First-principles data

We ran DD-r2SCANH on ScSF in P42/mmc and found that its DD-r2SCANH minimum direct gap minus fundamental gap is 0.00 eV.